First-principles data

1. As2 La6 P3 Te1 [C2/m, No. 12]: r2SCAN+rVV10 absorption of a small sphere in water (400 to 700 nm) 9.8 μm²/μm³, absorption of a small sphere in water (700 to 1350 nm) 2.7 μm²/μm³
2. Au1 Bi1 Ca1 [R3m, No. 160]: r2SCAN+rVV10 absorption of a small sphere in water (400 to 700 nm) 13 μm²/μm³, absorption of a small sphere in water (700 to 1350 nm) 4.5 μm²/μm³
3. Ca1 Ir1 Zn3 [Cmcm, No. 63]: r²SCAN absorption of a small sphere in water (400 to 700 nm) 20 μm²/μm³, absorption of a small sphere in water (700 to 1350 nm) 6.6 μm²/μm³
4. Co1 Pd2 Se4 [Imma, No. 74]: r²SCAN absorption of a small sphere in water (400 to 700 nm) 17 μm²/μm³, absorption of a small sphere in water (700 to 1350 nm) 5.5 μm²/μm³
5. Pd2PtTe6 [C2/m]: r2SCAN+rVV10 absorption of a small sphere in water (400 to 700 nm) 17 μm²/μm³, absorption of a small sphere in water (700 to 1350 nm) 5.0 μm²/μm³
6. Co5Ga3 [Cmmm]: r²SCAN absorption of a small sphere in water (400 to 700 nm) 21 μm²/μm³, absorption of a small sphere in water (700 to 1350 nm) 5.2 μm²/μm³
7. ScPd6Tl [P4/mmm]: r²SCAN absorption of a small sphere in water (400 to 700 nm) 12 μm²/μm³, absorption of a small sphere in water (700 to 1350 nm) 4.1 μm²/μm³
8. Ge2 Ni1 Rh1 Sr1 [P4/nmm, No. 129]: r²SCAN absorption of a small sphere in water (400 to 700 nm) 24 μm²/μm³, absorption of a small sphere in water (700 to 1350 nm) 5.3 μm²/μm³
9. Mn3 Rh4 Sb1 [I4/mmm, No. 139]: r²SCAN absorption of a small sphere in water (400 to 700 nm) 15 μm²/μm³, absorption of a small sphere in water (700 to 1350 nm) 5.2 μm²/μm³
10. Ag1 In1 Y4 [P4/mmm, No. 123]: r²SCAN absorption of a small sphere in water (400 to 700 nm) 20 μm²/μm³, absorption of a small sphere in water (700 to 1350 nm) 6.8 μm²/μm³
11. Ga1 Ir2 Mg3 [Fd3̄m, No. 227]: r²SCAN absorption of a small sphere in water (400 to 700 nm) 15 μm²/μm³, absorption of a small sphere in water (700 to 1350 nm) 4.8 μm²/μm³
12. Pd2 Sc3 Zn9 [Immm, No. 71]: r²SCAN absorption of a small sphere in water (400 to 700 nm) 23 μm²/μm³, absorption of a small sphere in water (700 to 1350 nm) 4.0 μm²/μm³